{"formula": "monoclinic Ag3CuP4Se4", "sg": "Pm", "xc": "PBEsol", "calculated bandgap [eV]": 0.00}
{"formula": "monoclinic Fe2O7P2", "sg": "P21/c", "xc": "HSE06", "maximum site-projected spin moment [μB]": 3.551}
{"formula": "monoclinic Ta-Nb compound Ta9Nb2 (001)", "sg": "C2/m", "case": "10.9 Å thick layer", "xc": "HSE06", "density of states within about 0.2 eV of the Fermi energy [states/eV per atom]": 1.032}
{"formula": "monoclinic Ge3Si3Ta2Ti (001)", "sg": "C2", "case": "6.7 Å thick layer", "xc": "r2SCAN", "density of states within about 0.2 eV of the Fermi energy [states/eV per atom]": 0.842}
{"formula": "hexagonal platinum zinc aluminum silicide (Pt2Zn4AlSi)", "sg": "P-6m2", "case": "(11-20) surface plane, 8.4 Å thick layer", "xc": "EV93", "density of states within about 0.2 eV of the Fermi energy [states/eV per atom]": 0.240}
{"formula": "rhombohedral La-Co-Bi compound La3CoBi", "sg": "R-3m", "xc": "r2SCAN+rVV10", "density of states within about 0.4 eV of the Fermi energy [states/eV per atom]": 0.857}
{"formula": "L12 Co3V", "case": "Mn incorporated on the vanadium sublattice (Mn_V), 1/8 substitution", "xc": "r2SCAN", "remark": "doubtful", "lattice constant a [Å]": 3.526, "ΔV_atom/V_atom [%]": 4.424}
{"formula": "rhombohedral B2CaInO6", "sg": "R-3", "case": "Si incorporated on the In sublattice (SiIn), 1/4 substitution", "xc": "r2SCAN", "ΔE_sub [eV]": -4.04}
{"formula": "YAu2In", "case": "(110) film, about 7 Å thick, with Hg for the outermost Au", "xc": "HSE06", "calculated bandgap [eV]": 0.00}
{"formula": "V2TiMoO8", "sg": "Immm", "xc": "PBEsol", "density of states within about 0.4 eV of the Fermi energy [states/eV per atom]": 0.544, "spin polarization around the Fermi energy [%]": 50.30, "maximum site-projected spin moment [μB]": 1.038}
{"formula": "hexagonal Ag-In compound Ag3In (10-10)", "sg": "P63/mmc", "case": "10.2 Å thick layer", "xc": "SCAN+rVV10", "vacuum work function [eV]": 4.44}
{"formula": "Ni3AgSn2Sb", "sg": "Cm", "xc": "GAM", "remark": "doubtful: it includes the strain energy of another functional's geometry", "E_f [eV atom⁻¹]": -0.03}